Within r²SCAN, Pd4BiAs3 in Imm2 is found to have a formation energy from the elements of -0.31 eV/atom.
hexagonal Y2MgAl3 in #194 was studied in r²SCAN, where its Y 4d orbital occupancy per atom equals 2.2, its centre of gravity of the occupied Y 4d states with respect to the Fermi energy equals -1.71 eV, its Al 3p orbital occupancy per atom equals 2.5 and its centre of gravity of the occupied Al 3p states with respect to the Fermi energy equals -2.71 eV.
trigonal Sr3Mn2MoO9 in #164 was studied in r²SCAN+U, where its normalized volume derivative of the magnetic moment, (V/M)(dM/dV) equals 0.29 and its bulk modulus equals 157 GPa.
MoRh2Cu in Pmmn was studied in r²SCAN, where its optical dielectric constant (real part, 633 nm) equals 6.9 and its Im(ε) at 633 nm equals 40.